Simulation summary

Formula & Space group & System & Functional & Remark & ΔE$_{sub}$ [eV] \\
\hline
CaZnGe & P63/mmc & Cu substituting for Zn, 1 in 8 & PET-OMat-S (machine-learned potential) & - & 0.11 \\
monoclinic N$_5$S$_5$Cl & C2/c & arsenic incorporated on the nitrogen sublattice (As$_{N}$) (site 1 of 3), 1 in 20 & r2SCAN+D3(BJ)-ATM & - & -0.04 \\
monoclinic Hg$_4$Zn$_2$Se$_3$Te$_3$ & Pm & sulfur incorporated on the selenium sublattice (S$_{Se}$) (site 1 of 3), 1 in 6 & PBEsol & - & 0.02 \\
monoclinic In$_3$SbTe$_6$ & P2$_1$/m & iodine incorporated on the tellurium sublattice (I$_{Te}$) (site 1 of 6), 1 in 24 & vdW-DF-cx & doubtful: it includes the strain energy of another functional's geometry & -0.34 \\
orthorhombic ordered InP$_{0.125}$As$_{0.375}$Sb$_{0.5}$ & Pmm2 & tin incorporated on the indium sublattice (Sn$_{In}$) (site 8 of 8), 1 in 16 & GAM & doubtful: it includes the strain energy of another functional's geometry & 0.31 \\
Ca3PdZn8 & C2/m & Cd substituting for Ca (16-fold site), 1 in 9 & HSE06 & - & 0.32 \\
orthorhombic ordered Mg$_{0.2}$Cd$_{0.4}$Hg$_{0.4}$Te & F222 & bismuth incorporated on the tellurium sublattice (Bi$_{Te}$) (next to 4 Hg), 1 in 15 & HSE06 & - & 1.68 \\
Ti4Co7Ge6 & Im-3m & Al substituting for Co (6-fold site), 1 in 14 & PET-OMat-S (machine-learned potential) & - & 1.91 \\
cubic intermetallic Hf$_3$Au$_2$Al & Fd$\bar{3}$m & cadmium incorporated on the gold sublattice (Cd$_{Au}$), 1 in 8 & MACE-MPA-0 (machine-learned potential) & - & 1.25 \\
trigonal ordered Mg$_{0.375}$Hg$_{0.125}$Zn$_{0.5}$Te & P3m1 & copper incorporated on the zinc sublattice (Cu$_{Zn}$) (site 1 of 4), 1 in 12 & PBEsol & - & 1.26 \\
A-type yttrium oxide & P$\bar{3}$m1 & tantalum incorporated on the yttrium sublattice (Ta$_{Y}$), 1 in 18 & LDA & doubtful: it includes the strain energy of another functional's geometry & 5.66 \\
monoclinic CdZn$_5$Se$_6$ (cadmium zinc selenide) & Cm & tellurium incorporated on the selenium sublattice (Te$_{Se}$) (site 1 of 6), 1 in 18 & HSE06 & doubtful: it includes the strain energy of another functional's geometry & 0.53 \\
monoclinic Sn$_2$Ge$_7$Si$_3$ & Cm & aluminum incorporated on the tin sublattice (Al$_{Sn}$) (next to 3 Ge and 1 Si), 1 in 6 & r2SCAN+SOC & doubtful: it includes the strain energy of another functional's geometry & -0.33 \\
trigonal Hf$_6$IrSb$_2$ (hafnium iridium antimonide) & P31m & indium incorporated on the antimony sublattice (In$_{Sb}$), 1 in 6 & TM & doubtful: it includes the strain energy of another functional's geometry & 1.43 \\
Ta2Mo2SSe7 & Pm & I substituting for Se (site 4 of 7), 1 in 14 & optB88-vdW & doubtful: it includes the strain energy of another functional's geometry & 0.05 \\
orthorhombic CaYRh$_4$Ge$_4$ (calcium yttrium rhodium germanide) & Cmmm & iridium incorporated on the rhodium sublattice (Ir$_{Rh}$), 1 in 12 & vdW-DF & doubtful: it includes the strain energy of another functional's geometry & 0.27 \\
monoclinic intermetallic Pt$_4$Cu$_3$Al & C2/m & gold incorporated on the platinum sublattice (Au$_{Pt}$), 1 in 16 & optPBE-vdW & doubtful: it includes the strain energy of another functional's geometry & 0.40 \\
In5N2As3 & Cm & S substituting for N, 1 in 6 & MS-PBEl & doubtful: it includes the strain energy of another functional's geometry & -1.85 \\
trigonal intermetallic Ni$_4$Cu$_3$In$_3$ & P$\bar{3}$m1 & gold incorporated on the copper sublattice (Au$_{Cu}$) (6-fold site), 1 in 9 & r2SCAN-L & - & -0.20 \\
orthorhombic AgTaS$_3$ (silver tantalum sulfide) & Cmcm & gold incorporated on the silver sublattice (Au$_{Ag}$), 1 in 6 & r2SCAN-L & doubtful: it includes the strain energy of another functional's geometry & 0.31 \\
cubic Fe$_3$Al (triiron aluminide) & Fm$\bar{3}$m & gallium incorporated on the aluminum sublattice (Ga$_{Al}$), 1 in 8 & PET-OMat-S (machine-learned potential) & - & 0.39 \\
zinc metagermanate ilmenite & - & lead incorporated on the zinc sublattice (Pb$_{Zn}$), 1 in 8 & PBEsol & - & 2.48 \\
triclinic intermetallic Au$_3$Ag$_7$ & P$\bar{1}$ & nickel incorporated on the gold sublattice (Ni$_{Au}$) (next to 10 Ag and 2 Au), 1 in 9 & r2SCAN & - & 1.04 \\
rhombohedral BiInNa$_{2}$I$_{6}$ & R3 & Si-for-Bi substitution (Si$_\text{Bi}$), 1 in 4 & HSE06 & doubtful & 1.87 \\
gamma-tellurium dioxide & P2$_1$2$_1$2$_1$ & arsenic incorporated on the oxygen sublattice (As$_{O}$) (next to 1 Te), 1 in 16 & r2SCAN+D3(BJ) & doubtful: it includes the strain energy of another functional's geometry & 4.26 \\
monoclinic InGa$_3$N$_3$As & Cm & phosphorus incorporated on the nitrogen sublattice (P$_{N}$) (next to 3 Ga and 1 In), 1 in 12 & PBEsol & - & -0.10 \\
tetragonal MoOBr$_4$ & I4 & fluorine incorporated on the oxygen sublattice (F$_{O}$), 1 in 5 & LDA & doubtful: it includes the strain energy of another functional's geometry & -0.89 \\
Mg2CrRh5B2 & P4/mbm & Ga substituting for B, 1 in 8 & r2SCAN & not the ground state & 1.37 \\
Ta2AlC MAX phase & P63/mmc & Fe substituting for Al, 1 in 8 & MS1 & doubtful: it includes the strain energy of another functional's geometry & 1.12 \\
monoclinic TeAsI & C2/m & antimony incorporated on the arsenic sublattice (Sb$_{As}$), 1 in 12 & MACE-MPA-0+D3(BJ) (machine-learned potential) & - & -0.35 \\
monoclinic InGaAlSb$_3$ (indium gallium aluminum antimonide) & Pm & lead incorporated on the aluminum sublattice (Pb$_{Al}$) (site 2 of 2), 1 in 4 & LDA & doubtful: it includes the strain energy of another functional's geometry & 0.97 \\
InAlAsSb & R3m & Ge substituting for Al, 1 in 7 & r2SCAN & - & 1.60 \\